Calculated properties

initially bare Rh(111), after adsorbing 4.0 O per nm², removal of one surface atom as RhO2(g), 0.75 nm² cell
functional: RPBE//r²SCAN+rVV10
remark: not checked against measurements; an upper bound; its electronic state is in doubt; r2SCAN+rVV10's magnetism here may be an artefact
minimum removal energy over the sites sampled, any ligands coming from the surface: 5.39 eV

Br-covered Pd(111) at a coverage of 5.1 Br atoms/nm², starting from the clean surface, removal of one surface atom as PdBr2(g), 0.79 nm² cell
functional: rev-vdW-DF2//r²SCAN+rVV10
remark: not checked against measurements; an upper bound; its electronic state is in doubt; r2SCAN+rVV10's magnetism here may be an artefact
minimum removal energy over the sites sampled, any ligands coming from the surface: 5.55 eV

GaN(10-10) passivated by one OH on each outermost Ga and one H on each outermost N, after replacing 4.1 OH per nm² by Cl, removal of one surface atom as GaCl3(g), 0.99 nm² cell
functional: HSE06//r²SCAN+rVV10
remark: not checked against measurements; an upper bound
minimum removal energy over the sites sampled, any ligands coming from the surface: 5.46 eV

restructured, hydroxylated tetragonal-phase SrTiO3(001) slab, SrO-terminated, with OH bridging pairs of Sr and lattice OH, with 5.0 HF per square nanometre adsorbed, removal of one surface atom as H2O(g), 1.21 nm² cell
functional: rev-vdW-DF2//r²SCAN+rVV10
remark: not checked against measurements; a rebuilt layer, which a real surface needn't reach; an upper bound
minimum removal energy over the sites sampled, any ligands coming from the surface: 0.73 eV

initially clean NiSi(010) (Pnma setting, b the shortest axis) after adsorption of 7.1 O/nm², removal of one surface atom as NiO(g), 1.13 nm² cell
functional: r²SCAN+rVV10
remark: not checked against measurements; a rebuilt layer, which a real surface needn't reach; an upper bound; the starting surface has a lower form
minimum removal energy over the sites sampled, any ligands coming from the surface: 8.75 eV

initially bare Ir(111), after adsorbing 23.6 O per nm², removal of one surface atom as IrO2(g), 0.76 nm² cell
functional: r²SCAN+rVV10
remark: not checked against measurements; a rebuilt layer, which a real surface needn't reach; an upper bound; r2SCAN+rVV10's magnetism here may be an artefact
minimum removal energy over the sites sampled, any ligands coming from the surface: 5.41 eV

pristine GaAs(110) after adsorption of 6.7 HCl/nm², removal of one surface atom as AsCl3(g), 1.35 nm² cell
functional: r²SCAN+rVV10
remark: not checked against measurements; a rebuilt layer, which a real surface needn't reach; an upper bound
minimum removal energy over the sites sampled, any ligands coming from the surface: 4.40 eV

TaN(100) slab (cubic polymorph), initially bare, with O surface coverage of 5.2 atoms per square nanometre, removal of one surface atom as Ta(g), 0.77 nm² cell
functional: RPBE//r²SCAN+rVV10
remark: not checked against measurements; a rebuilt layer, which a real surface needn't reach; an upper bound; r2SCAN+rVV10's magnetism here may be an artefact; the starting surface has a lower form
minimum removal energy over the sites sampled, any ligands coming from the surface: 9.60 eV